DFT (r2SCAN) run on rhombohedral ZnZrF₆ in R-3 finished: shear modulus = 22 GPa, modulus of elasticity = 43 GPa
DFT-PBE run on orthorhombic TmNi₃IrB₄ in Pmn2₁ finished: shear modulus = 78 GPa, modulus of elasticity = 208 GPa
r²SCAN+rVV10 run on hexagonal Rb₂W₃Mo₃S₆ in P-6 finished: shear modulus = 24 GPa, modulus of elasticity = 60 GPa
DFT (r2SCAN) run on Ni2ZnGa2Bi in R-3m, no spin finished: shear modulus = 22 GPa, modulus of elasticity = 57 GPa
DFT (r2SCAN) run on tetragonal ThMn₂Si₂ in I4/mmm finished: shear modulus = 78 GPa, modulus of elasticity = 188 GPa
DFT (r2SCAN) run on Ce2ZrO6 in P-3m1 finished: shear modulus = 88 GPa, modulus of elasticity = 231 GPa
DFT (r2SCAN) run on cubic GdCoAl₃ in Pm-3m finished: shear modulus = 47 GPa, modulus of elasticity = 122 GPa
r²SCAN+rVV10 run on orthorhombic TlBi₂CuTe₄ in Cmc2₁ finished: shear modulus = 15 GPa, modulus of elasticity = 39 GPa
DFT (r2SCAN) run on orthorhombic EuAgBi in Pnma finished: shear modulus = 24 GPa, modulus of elasticity = 61 GPa
r²SCAN+rVV10 run on orthorhombic PtSnS in Pca2₁ finished: shear modulus = 69 GPa, modulus of elasticity = 177 GPa
DFT (r2SCAN) run on tetragonal MoBeB in I4₁md finished: shear modulus = 194.9 GPa, modulus of elasticity = 468 GPa
DFT (r2SCAN) run on trigonal Ta₂CH₂ in P-3m1 finished: shear modulus = 100 GPa, modulus of elasticity = 262 GPa
DFT (r2SCAN) run on hexagonal Ti₃Fe₃BeGe₂ in P-62m finished: shear modulus = 92.2 GPa, modulus of elasticity = 225 GPa
DFT (r2SCAN) run on trigonal PbSnAs₂ in P3m1 finished: shear modulus = 17 GPa, modulus of elasticity = 43 GPa
DFT (r2SCAN) run on TaW3O8 in P3m1 finished: shear modulus = 137 GPa, modulus of elasticity = 343 GPa
DFT (r2SCAN) run on GdAuIn in P-62m finished: shear modulus = 41 GPa, modulus of elasticity = 107 GPa
DFT (r2SCAN) run on GdTaO4 in P2/c finished: shear modulus = 74 GPa, modulus of elasticity = 193 GPa
r²SCAN+rVV10 run on tetragonal TlCuS in P4/nmm finished: shear modulus = 12.4 GPa, modulus of elasticity = 33.4 GPa
DFT-PBE run on rock salt LuS in Fm-3m finished: shear modulus = 42.3 GPa, modulus of elasticity = 112 GPa
DFT-PBE run on B1 ScN finished: shear modulus = 156 GPa, modulus of elasticity = 372 GPa
DFT (r2SCAN) run on tetragonal UFe₂P₂ in I4/mmm, spin-paired calculation finished: shear modulus = 128 GPa, modulus of elasticity = 322 GPa
DFT-PBE run on rhombohedral Na₃BS₃ in R32 finished: shear modulus = 8.7 GPa
DFT (r2SCAN) run on zeta-V₄C₃ finished: shear modulus = 166 GPa, modulus of elasticity = 413 GPa
r²SCAN+rVV10 run on hexagonal EuIn₂As₂ in P6₃/mmc finished: shear modulus = 32 GPa, modulus of elasticity = 80 GPa
DFT (r2SCAN) run on orthorhombic VCoB₃ in Cmcm finished: shear modulus = 223 GPa, modulus of elasticity = 539 GPa
DFT (r2SCAN) run on tetragonal VCrBeB₂ in P4₂/mnm, spin-paired calculation finished: shear modulus = 98.6 GPa, modulus of elasticity = 262 GPa
DFT (r2SCAN) run on ZrRuB in P-62m finished: shear modulus = 151 GPa, modulus of elasticity = 373 GPa
DFT (r2SCAN) run on cubic Be₅Al in F-43m finished: shear modulus = 83 GPa, modulus of elasticity = 203 GPa
DFT (r2SCAN) run on pyrite-type PdF₂ finished: shear modulus = 35.1 GPa, modulus of elasticity = 96 GPa
r²SCAN+rVV10 run on monoclinic K₂W₃Mo₃Te₆ in Pm finished: shear modulus = 23 GPa, modulus of elasticity = 57 GPa
DFT (r2SCAN) run on tetragonal BaIr₂Si₂ in I4/mmm finished: shear modulus = 63 GPa, modulus of elasticity = 150 GPa
r²SCAN+rVV10 run on monoclinic RbNaCu₂O₄ in P2₁/m finished: shear modulus = 18 GPa, modulus of elasticity = 47 GPa